DFT results

formula & case & theory & remark & b(⁹¹Zr) (axial hf coupling, A∥ = a + 2b) [MHz] \\
\hline
monoclinic zirconia & Nb dopant on a Zr site paired with a Sr dopant on a Zr site (Nb_Zr–Sr_Zr), charge 0, spin 1/2, about C1 symmetry, nucleus: Zr with 7 O at 2.04 to 2.32 Å, 3.91 Å from the atom with the most spin & HSE06 & this charge is never the stable one; the isotropic part lacks core polarization & -3.48 \\